Calculated properties

## CuAl3P2Se2 (#115), -1% biaxial strain parallel to (001)
r2SCAN meta-GGA results
calculated bandgap: 1.2 eV

## Hf2V2CN3 (#123)
r2SCAN meta-GGA results
remark: doubtful
V/N: 11 Å³/atom